Simulation summary

PdEuP (No. 194), (11-20) surface, 8.2 Å thin film; PBEsol; work function 3.93 eV
ZrY2Mg6 (No. 191), (10-10) surface, 7.7 Å thin film; PBEsol; work function 3.79 eV
Ti4GeC2Bi (No. 187), (11-20) surface, 6.3 Å thin film; PBEsol; work function 3.63 eV
Sc2Cu2Sn (P4/mbm), (100) surface, 3.5 Å film; LDA; work function 3.94 eV
PtPd8 (I4/mmm), (001) surface, 3.9 Å film; HSE06; work function 5.13 eV
nickel monoselenide (No. 164), ultrathin sheet, layer count 2; HSE06; work function 5.00 eV
Ba8Au2P (C2/m), (100) surface, 19.9 Å film; PBEsol; work function 2.42 eV
Mg3Ga (Pm-3m), (111) surface, 5.0 Å film; r²SCAN; work function 4.00 eV
SnIn3 (No. 139), (100) surface, 9.4 Å thin film; optB88-vdW; work function 4.16 eV
TaZrHfS6, ultrathin sheet; HSE06; work function 5.22 eV
NbZr2Se6 (No. 12), ultrathin sheet, layer count 2; HSE06+D3(BJ) (remark: doubtful); work function 5.20 eV
SrTiSb2 (R-3m), (11-20) surface, 6.2 Å film; PBEsol; work function 3.51 eV
BaCuAs (I41md), (100) surface, 6.6 Å film; PBEsol; work function 3.20 eV
InZn2Mg3, (110) surface slab, around 9 Å in thickness, indices relative to the ordered structure's axes, outermost Mg exchanged for Li; HSE06; work function 3.66 eV
Co8Al (I4/mmm), (100) surface, 11.1 Å film; BLYP; work function 3.64 eV
Pd2Pt3Fe4 (No. 12), (001) surface, 7.7 Å thin film; HSE12s; work function 4.73 eV
Ag6La2Ca (No. 191), (10-10) surface, 7.1 Å thin film; PBEsol; work function 3.52 eV
AuNi (No. 129), (100) surface, 11.3 Å thin film; HSE06 (remark: doubtful: the cells may be in different spin or electronic states, so their differences needn't come from the stated change); work function 4.71 eV
Y2La3 (No. 166), (0001) surface, 14.6 Å thin film; PBEsol; work function 3.16 eV
BaPd2Al (Pmmn), (100) surface, 8.6 Å film; MS-PBEl; work function 2.98 eV
SnZrHf (No. 189), (10-10) surface, 13.3 Å thin film; r2SCAN+SOC; work function 3.87 eV
Pt5Ni (P-62m), (10-10) surface, 16.3 Å film; HISS (remark: doubtful: the run may have ended in a false, metastable or unconverged electronic or spin state); work function 5.08 eV
Sc4RhPd3 (P4/mmm), (110) surface, 11.3 Å film; HSE06; work function 3.73 eV
Ga2Cu2MgSr (No. 164), (11-20) surface, 4.3 Å thin film; r²SCAN; work function 3.74 eV
NbMo2Al8, (100) film, about 14 Å thick (on the ordered crystal's own axes), with Ti for the outermost Al; PBEsol; work function 3.80 eV
ZnPt7Si2 (No. 139), (100) surface, 7.9 Å thin film; HSE06; work function 5.13 eV
Sc4FeAl3 (P4/mmm), (110) surface, 9.1 Å film; SCAN+rVV10 (remark: doubtful); work function 3.92 eV
Pd2AgSb, (110) film, about 9 Å thick (on the ordered crystal's own axes), with Au for the outermost Ag; HSE06; work function 4.87 eV
In2Si2P3Br3, cadmium on the indium site (Cd_In) in a sheet, x_Cd = 16.7%; HLE16 (remark: doubtful); work function 7.08 eV
Nb2PdS3Se3 (No. 8), ultrathin sheet, layer count 2; r2SCAN+D3(BJ) (remark: doubtful); work function 5.27 eV
hexagonal ZrO (P-62m), (10-10) surface, 16.7 Å film; HSE06; work function 3.67 eV
Pt2IrLa3 (No. 12), (100) surface, 20.6 Å thin film; r²SCAN; work function 3.14 eV